Crystal; Space group; System; Functional; Result
Ti5C2N3; Immm, no. 71; -; r2SCAN meta-GGA; calculated band gap 0.00 eV
intermetallic W8Re; I4/mmm, no. 139; lattice fixed to that of Nb8Re; DFT (PBEsol); "elastic constant C33 401.2 GPa; elastic constant C44 112.8 GPa; Poisson's ratio (Hill average) 0.269; longitudinal speed of sound in a polycrystal 4.586 km/s; transverse speed of sound in a polycrystal 2.576 km/s; elastic Debye temperature 331.4 K"
intermetallic ZrNi7; P-6m2, no. 187; lattice fixed to that of NbNi7; DFT-LDA; "density of states within about 0.2 eV of the Fermi level 1.580 states/eV per atom; spin polarisation near the Fermi level -31.84 %; largest spin moment on one atom 0.223 μB"
laitakarite (Bi4Se3); -; +2.4% [11-20] uniaxial strain, lateral dimensions fixed; r²SCAN+D3(BJ)-ATM; "energy relative to the unstrained cell 4.325 meV/atom; uniaxial stress, positive in tension 1.818 GPa"
intermetallic Mn3Al2Sn; Cmmm, no. 65; -; DFT (PBEsol); magnetic moment 1.14 μB/atom
BaLi4As2; R-3m; -; HSE06 hybrid DFT; volume 20.4 Å³/atom
In2Al4PSb5; Cm; -; HSE06 hybrid DFT; formation energy -0.28 eV/atom
potassium neptunium telluride (KNp2Te6); Immm, no. 71; -; r2SCAN meta-GGA; "density of states within about 0.2 eV of the Fermi level 0.524 states/eV per atom; spin polarisation near the Fermi level 96.99 %; largest spin moment on one atom 3.588 μB"